## a-Si3N4 with 4.3 NH2/nm² and 4.3 NH/nm², bis(ethylcyclopentadienyl)ruthenium adsorbed, 1.16 nm² supercell
transition-state theory on rev-vdW-DF2//r2SCAN+rVV10 results
remark: not checked against measurements; crowded by its periodic images; one patch of a glass that a learned potential made; the slab has a lower form
Arrhenius activation energy of molecular desorption (250 °C): 0.69 eV
log10 of the rate constant of molecular desorption in s⁻¹ (150 °C): 9.3
log10 of the rate constant of molecular desorption in s⁻¹ (250 °C): 10.9
log10 of the rate constant of molecular desorption in s⁻¹ (350 °C): 12.0
log10 of the rate constant of molecular desorption in s⁻¹ (450 °C): 12.7

## bare (111) face of copper, bis(ethylcyclopentadienyl)ruthenium adsorbed on a full inhibitor layer of methanethiol (bound by MeSH → CH3S* + ½ H2; 6.1 per nm²), 1.48 nm² supercell
transition-state theory on optB88-vdW//r2SCAN+rVV10 results
remark: not checked against measurements; with estimated vibrations
Arrhenius activation energy of molecular desorption (250 °C): 0.86 eV
log10 of the rate constant of molecular desorption in s⁻¹ (150 °C): 8.0
log10 of the rate constant of molecular desorption in s⁻¹ (250 °C): 10.0
log10 of the rate constant of molecular desorption in s⁻¹ (350 °C): 11.3

## a-TiO2 slab with 4.1 surface OH per nm², MoCl5 adsorbed on a full inhibitor layer of trimethoxy(propyl)silane (bound by Si(nPr)(OMe)3 + H* → SiC5H13O2* + CH4O; 2.0 per nm²), less one molecule per cell,, 1.46 nm² supercell
transition-state theory on HSE06-D3(BJ)//r2SCAN+rVV10 results
remark: not checked against measurements; one patch of a glass that a learned potential made; with estimated vibrations
Arrhenius activation energy of molecular desorption (400 °C): 1.58 eV
log10 of the rate constant of molecular desorption in s⁻¹ (250 °C): 2.5
log10 of the rate constant of molecular desorption in s⁻¹ (400 °C): 5.9
log10 of the rate constant of molecular desorption in s⁻¹ (550 °C): 8.1

## bare TiN(100) surface, WCl5 adsorbed on a full inhibitor layer of acetylacetone (enol) (bound by Hacac → C5H7O2* + ½ H2; 3.4 per nm²), less one molecule per cell,, 1.78 nm² supercell
transition-state theory on r2SCAN+rVV10 results
remark: not checked against measurements; with estimated vibrations
Arrhenius activation energy of molecular desorption (400 °C): 2.70 eV
log10 of the prefactor of molecular desorption in s⁻¹ (400 °C): 19.6
log10 of the rate constant of molecular desorption in s⁻¹ (250 °C): -6.4
log10 of the rate constant of molecular desorption in s⁻¹ (400 °C): -0.6
log10 of the rate constant of molecular desorption in s⁻¹ (550 °C): 3.1

## amorphous SiO2 with a methylated surface, used as a model of SiOCH, having 2.8 Si-CH3 and 1.4 OH per square nanometer, bis(ethylcyclopentadienyl)ruthenium adsorbed on a full inhibitor layer of butyltrihydroxysilane (bound by Si(nBu)(OH)3 → SiC4H11O3* + H*; 2.8 per nm²), 1.45 nm² supercell
transition-state theory on r2SCAN+rVV10 results
remark: not checked against measurements; one patch of a glass that a learned potential made; the slab may have a lower form; with estimated vibrations
Arrhenius activation energy of molecular desorption (250 °C): 0.68 eV
log10 of the prefactor of molecular desorption in s⁻¹ (250 °C): 18.2
log10 of the rate constant of molecular desorption in s⁻¹ (150 °C): 10.1
log10 of the rate constant of molecular desorption in s⁻¹ (250 °C): 11.7
log10 of the rate constant of molecular desorption in s⁻¹ (350 °C): 12.7

## a-HfO2 slab with 6.7 surface OH per nm², acetylacetone (enol) adsorbed, 1.19 nm² supercell
transition-state theory on ωB97M-V//r2SCAN+rVV10 results
remark: not checked against measurements; one patch of a glass that a learned potential made
Arrhenius activation energy of molecular desorption (250 °C): 1.39 eV
log10 of the rate constant of molecular desorption in s⁻¹ (150 °C): 1.4
log10 of the rate constant of molecular desorption in s⁻¹ (250 °C): 4.6
log10 of the rate constant of molecular desorption in s⁻¹ (350 °C): 6.7
log10 of the rate constant of molecular desorption in s⁻¹ (450 °C): 8.2

## bare W(110), MoF6 adsorbed on a full inhibitor layer of aniline (bound by aniline → C6H6N* + ½ H2; 2.0 per nm²), 1.48 nm² cell
transition-state theory on optB88-vdW//r2SCAN+rVV10 results
remark: not checked against measurements; with estimated vibrations
Arrhenius activation energy of molecular desorption (400 °C): 3.74 eV
log10 of the rate constant of molecular desorption in s⁻¹ (250 °C): -19.5
log10 of the rate constant of molecular desorption in s⁻¹ (400 °C): -11.4
log10 of the rate constant of molecular desorption in s⁻¹ (550 °C): -6.4

## a-Al2O3 slab with 7.2 surface OH per nm², HfCl4 adsorbed on a full inhibitor layer of acetic acid (bound by AcOH + OH* → C2H3O2* + H2O; 5.4 per nm²), 1.11 nm² supercell
transition-state theory on rev-vdW-DF2//r2SCAN+rVV10 results
remark: not checked against measurements; one patch of a glass that a learned potential made; the reference layer relaxed to a lower form; the slab has a lower form; with estimated vibrations
Arrhenius activation energy of molecular desorption (250 °C): 1.41 eV
log10 of the rate constant of molecular desorption in s⁻¹ (150 °C): 1.9
log10 of the rate constant of molecular desorption in s⁻¹ (250 °C): 5.1
log10 of the rate constant of molecular desorption in s⁻¹ (350 °C): 7.3